AgNaRbSb in P21/m, #11, neutral Ag_Sb, periodic cell with 32 atoms / PBEsol+D3 (remark: doubtful) / net spin moment of the cell 0.189 μB / largest spin moment on one atom 0.025 μB